At the r2SCAN level, AgCrGeS3 (Cmcm) shows an E_above_hull of 70 meV per atom, a cohesion energy of 3.71 eV atom⁻¹ and a density of 4.66 g/cm^3. According to r2SCAN, hexagonal Sn₂MnSc₆ (P-62m) has a CIE 1976 lightness of 73, a CIE a* of -3, a CIELAB b* (+ yellow, − blue) of 2 and a C*ab of 4. At the r2SCAN level, monoclinic PdSc₆P₂Se₃ (C2/m) shows a DOS(EF) of 0.51 per eV per atom. According to r2SCAN, Ti3Rh4In (Pmma) has a theoretical energy gap of 0.0 eV. Experimentally, TlClO4 (Pnma) has a refractive index of 1.6446 (orthorhombic, at 589 nm, middle principal value). According to r2SCAN shifted to the HSE06 gap + spin-orbit coupling, orthorhombic TlClO₄ (thallium(I) perchlorate) (Pnma) has a n(0) of 1.74, a high-frequency dielectric constant ε∞ of 3.04, a refractive index at 589 nm of 1.77, a Δn(λ → ∞) of 0.008, a birefringence (λ = 589 nm) of 0.008 and an Abbe's number of 44. At the r2SCAN+U level, tetragonal NbCrAlO₆ (P4₂nm) shows a density of 4.94 g/cm^3. According to r2SCAN, Y3Al (P63/mmc) has a volume per atom of 28 A^3/atom. At the r2SCAN level, triclinic Ta₂BaF₁₂ (P1) shows an effective mass of electrons (9° from the normal to the a–c plane) of 39 m₀. According to r2SCAN, monoclinic cesium hydrogen sulfate has a number of 5p electrons per cesium atom in filled states of 6.0, a centre of gravity of the occupied Cs 5p states with respect to the top of the valence band of -5.48 eV, a number of 1s electrons per hydrogen atom in filled states of 0.4, a centre of gravity of the occupied H 1s states with respect to the top of the valence band of -8.16 eV, a number of 3p electrons per sulfur atom in filled states of 1.3 and a centre of gravity of the occupied S 3p states with respect to the top of the valence band of -5.87 eV. At the r2SCAN level, Sr2CeThN4 (P2/m) shows an electron effective mass along [010] of 4.0 m₀, a me* at 5° from the ab-plane normal of 6.3 m₀ and an electron m* at 5° relative to the a axis of 11 m₀. According to r2SCAN, hexagonal Sn₂AlHf₆ (P-62m) has a DOS(EF) of 0.49 per eV per atom. According to r2SCAN, monoclinic C₆H₁₁N₃ (C2/c) has a bandgap (r2SCAN, SOC not included) of 4.48 eV. At the r2SCAN level, tetragonal Sc₅SiS₄ (I4/m) shows a CIE 1976 lightness of 63, a CIE a* of -6, a CIELAB b* (+ yellow, − blue) of -3 and a C*ab of 7. At the r2SCAN+rVV10 level, La3PSe2 (P-3m1) shows an orbital-resolved DOS at EF for La 5d (eV⁻¹ per La atom) of 0.63, an orbital-resolved DOS at EF for La 4f (eV⁻¹ per La atom) of 0.14, an orbital-resolved DOS at EF for P 3p (eV⁻¹ per P atom) of 0.073 and an orbital-resolved DOS at EF for Se 4p (eV⁻¹ per Se atom) of 0.059. At the r2SCAN level, cubic Al₂Pt₆B (Fm-3m) shows an average Bader charge of Pt of -0.76 e, an average Bader charge of Al of 1.98 e and an average Bader charge of B of 0.58 e. According to r2SCAN, α-cristobalite silica has a basal-plane hole effective mass of 2.6 m₀ and a hole eff. mass (c direction) of 2.2 m₀. According to r2SCAN, LuCd2SbO6 (R3) has a theoretical energy gap of 2.4 eV. At the r2SCAN+rVV10 level, hexagonal TaS₂ (tantalum disulfide) (P6₃/mmc) shows a μ0M of 0.13 T and a spin polarization at the Fermi level of -54 %. According to r2SCAN, hexagonal In₂IrLa₆ (P-62m) has a total spin mag. moment incl. SO coupling of 0.91 μB per formula unit. At the r2SCAN+rVV10 level, monoclinic HfBaSe₃ (C2/c) shows a Vzz(Ba) of 4.98 ×10²¹ V/m², an EFG asymmetry (Ba) of 0.73, a Ba quadrupolar coupling magnitude of 28.4 MHz, a highest nuclear quadrupole resonance frequency of barium of 15.4 MHz, a Vzz(Hf) of -12.8 ×10²¹ V/m² and an EFG asymmetry (Hf) of 0.47. According to r2SCAN+rVV10, monoclinic C₂H₂F₃KO₄S (P2₁/c) has a conduction-band effective mass of 0.84 m₀. At the r2SCAN level, tetragonal NiCo₃Mn₄ (P4/mmm) shows a wavelength at the reflectance minimum of 650 nm and a reflectance at the dip of 45 %. According to r2SCAN, YAuZn4 (P-6m2) has a DOS(EF) of 0.33 per eV per atom. According to r2SCAN, orthorhombic InCuLa₂S₅ (Cmc2₁) has a G of 37.4 GPa, a Young's modulus of 97.6 GPa, a Poisson's ratio σ of 0.31, a density of 5.29 g/cm^3, a modulus of hydrostatic compression of 83.4 GPa and a universal anisotropic index of 0.13.